Calculated properties

Compound & Space group & System & Method & Remark & Substitution energy [eV] \\
\hline
M'-yttrium tantalate & - & Cl-on-O substitution (4-fold site), on 1 of 16 sublattice sites & SevenNet-0 (machine-learned potential) & - & 4.44 \\
hexagonal ZrMoS$_4$ & P$\bar{6}$m2, hexagonal & Cl-on-S substitution (next to 3 Zr), doped at 1 in 16, biaxially strained by -1.6% in the (0001) plane & r2SCAN+D3(BJ)-ATM & - & -0.87 \\
hexagonal WMoN$_2$ & P6$_3$/mmc, hexagonal & C-on-N substitution, on 1 of 16 sublattice sites & PBEsol & - & 0.38 \\
trigonal In$_3$PAs$_2$ & P3m1, trigonal & Si-on-P substitution, on 1 of 4 sublattice sites & PBEsol & - & 1.48 \\
trigonal Mg$_2$SSe & P3m1, trigonal & Cl-on-Se substitution (site 1 of 2), on 1 of 8 sublattice sites & SevenNet-l3i5 (machine-learned potential) & - & -0.35 \\
cubic carbon & Ia$\bar{3}$, cubic & Sn on a lattice site, on 1 of 32 sublattice sites & PBE & doubtful: it includes the strain energy of another functional's geometry & 10.53 \\
hexagonal KCo$_2$In$_9$ & P6/mmm, hexagonal & Ni-on-Co substitution, on 1 of 4 sublattice sites & PBEsol & doubtful & -0.26 \\
Hf2ZrS2Se4 & Cm & As substituting for S, 1 in 6 & PET-OMat-S+D3(BJ) (machine-learned potential) & - & 2.54 \\
trigonal WMoSTe$_3$ & P3m1, trigonal & Al-on-Mo substitution, on 1 of 4 sublattice sites & MACE-MPA-0 (machine-learned potential) & doubtful: it includes the strain energy of another functional's geometry & 1.70 \\
hexagonal WMoS$_4$ & P$\bar{6}$m2, hexagonal & Sb-on-Mo substitution, doped at 1 in 4, biaxially strained by +2% in the (0001) plane & LDA & doubtful: it includes the strain energy of another functional's geometry & 5.17 \\
rhombohedral Y$_2$Sc$_2$InN$_5$ & R3m, rhombohedral & Pb-on-In substitution, on 1 of 4 sublattice sites & SevenNet-l3i5 (machine-learned potential) & - & 1.92 \\
ε-molybdic oxide & - & P-on-O substitution (site 2 of 3), on 1 of 24 sublattice sites & LDA & doubtful: it includes the strain energy of another functional's geometry & 4.64 \\
orthorhombic Sn$_2$S$_3$Se & Ima2, orthorhombic & Sb-on-Se substitution, on 1 of 4 sublattice sites & r²SCAN & doubtful: it includes the strain energy of another functional's geometry & 2.00 \\
Sb$_4$S$_3$Te$_3$ & - & I-on-Te substitution (site 1 of 3) in a sheet, on 1 of 6 sublattice sites & RPBE & doubtful: it includes the strain energy of another functional's geometry & 0.40 \\
Ga6AsN5 & P31m & Ge substituting for Ga (site 2 of 3), 1 in 18 & PBEsol & doubtful: it includes the strain energy of another functional's geometry & 1.99 \\
Al & Fm-3m & Si substituting for Al, 1 in 27 & SevenNet-0 (machine-learned potential) & - & 0.28 \\
β-bismuth monoiodide & C2/m, monoclinic & Se-on-I substitution (site 2 of 2), on 1 of 12 sublattice sites & PBE+D3(BJ) & doubtful & 0.95 \\
NbNi3 & Pmmn & Fe substituting for Nb, 1 in 8 & optB88-vdW & doubtful: it includes the strain energy of another functional's geometry & 1.45 \\
monoclinic HfZrTi$_2$Si$_8$ & Cm, monoclinic & As-on-Si substitution (site 5 of 6), on 1 of 16 sublattice sites & PET-OMat-S (machine-learned potential) & - & 0.48 \\
hexagonal VPBr & P6$_3$mc, hexagonal & Se-on-Br substitution, on 1 of 8 sublattice sites & PBE+D3(BJ) & - & 0.15 \\
rhombohedral ScInAl$_2$O$_6$ & R3, rhombohedral & Ge-on-Al substitution (site 1 of 2), on 1 of 8 sublattice sites & PBEsol & doubtful: it includes the strain energy of another functional's geometry & 5.59 \\
hexagonal NaSnN & P6$_3$mc, hexagonal & Sb-on-Sn substitution, on 1 of 8 sublattice sites & PBE+D3 & doubtful: it includes the strain energy of another functional's geometry & 0.95 \\
PbSn$_3$O$_4$ & - & Sb-on-Pb substitution in a sheet, on 1 of 4 sublattice sites & revPBE+D3 & doubtful: it includes the strain energy of another functional's geometry & 2.05 \\
orthorhombic cadmium(II) sulfide & Imm2, orthorhombic & In-on-Cd substitution, doped at 1 in 16, biaxially strained by -1% in the (110) plane & SevenNet-l3i5 (machine-learned potential) & - & 0.08 \\